orthorhombic NpTlCs2Br6 (Pmmn) | r2SCAN+U | calculated least direct gap 2.80 eV | calculated band gap with spin-orbit coupling 2.35 eV
monoclinic OsCd2Na3O6 (C2/m) | hybrid DFT (HSE06) | calculated least direct gap 2.58 eV